Computed values

crystal & space group & system & functional & remark & theoretical energy band gap [eV] \\
\hline
stannite Cu2HgSiTe4 & I-42m & +3% biaxial strain in the (110) plane, other dimensions held & HISS+SOC & - & 0.7 \\
Al$_{2}$BSb$_{3}$ & I$\bar{4}$m2 & - & WC & doubtful: the gap is so narrow that the bands may be crossed or inverted & 0.1 \\
ordered Ta$_{3}$Se$_{0.5}$S$_{0.5}$ & Pm$\bar{3}$ & - & HSE06 & - & 0.0 \\
La$_{2}$Au$_{4}$Zn$_{2}$GaSn & C222 & - & HSE03 & - & 0.0 \\
ZrNi$_{2}$Si$_{2}$ & I4/mmm & (110) biaxial strain, ε = -2.25% & HSE06 & - & 0.0 \\
CaAg2Sn3 & P6/mmm & on the lattice of BaAg2Sn3 & HSEsol & - & 0.0 \\
Au$_{2}$InGaO$_{4}$ & P$\bar{6}$m2 & - & HSE06 & - & 0.9 \\
LiAgB$_{2}$Se$_{4}$ & I$\bar{4}$ & - & r2SCAN & - & 2.3 \\